Simulation summary

[HSE] Ba3SrPo4 (space group Pm-3m): lattice parameter a = 7.104 angstrom, ρ = 6.187 g/cm^3, nearest-neighbor distance averaged over all atoms = 3.552 angstrom
[GGA-PBEsol] Sn3GaMg4Ba2 (space group P-4m2): N(E) within ~0.2 eV of EF = 0.377 states/eV per atom
[WC] AgCoFeV (space group Pmmm) (remark: doubtful): net magnetization = 0.23 μ_B/atom
[HSE] CdPb6S7 (space group I4/mmm), +0.5% biaxial strain in the (001) plane: theoretical Eg^dir = 1.267 eV
[rVV10] TaZr2S6 (space group C2/m): N(E) within ~0.2 eV of EF = 0.361 states/eV per atom
[PBEsol+U] AuLiNaF6 (space group P-31c), on the lattice of NaLiCuF6 (remark: doubtful: the average over energy may be far from the value at the Fermi level itself, and can even change the other way): N(E) within ~0.4 eV of EF = 0.609 states/eV per atom
[GGA-PBEsol] Si5NbAl2C4 (space group P3m1): ρ = 4.129 g/cm^3, nearest-neighbor distance averaged over all atoms = 2.126 angstrom, lattice parameter a = 2.927 angstrom, lattice constant c = 18.18 angstrom, average first-shell bond length around the Si site = 2.045 angstrom
[optB88-vdW] La4SbP2Te (space group P2/m) (remark: doubtful: it includes the strain energy of another functional's geometry): heat of formation = -1.62 eV atom⁻¹
[GGA-PBEsol] SnInCuTeSe3 (space group P1), +1.2% uniaxial strain along [010]: energy difference ΔE with respect to the unstrained lattice = 0.290 meV/atom, uniaxial stress (tension positive) = 0.330 GPa
[r²SCAN+D3(BJ)] NbZrHf2S8 (space group P3m1), at 4 GPa: cell volume per atom = 19.9 Å^3/atom
[GGA-PBEsol] Zr4C3O (space group R-3m) (remark: without LO-TO splitting): top zone-centre optical mode = 632 cm-1
[HSE] IrCu2Mn3Si6 (space group C2/m): lowest optical-branch frequency at the BZ center (negative for an imaginary mode) = 95.60 cm-1
[SevenNet-0 (machine-learned potential)] YInPbCl6 (space group P312): lowest optical-branch frequency at the BZ center (negative for an imaginary mode) = 19.97 cm-1
[HSE] Hg4PbMg2Se7 (space group R3m), at 4 GPa: volume change = -7.039 %
[HSE] Ca2RhZnO6 (space group C2/m): theoretical VBM–CBM gap = 0.83 eV
[HSE] Au2SrGeS2Se2 (space group C2): lattice parameter a = 10.61 angstrom, cell length b = 7.676 angstrom, lattice constant c = 6.488 angstrom, ρ = 6.027 g/cm^3, nearest-neighbor distance averaged over all atoms = 2.405 angstrom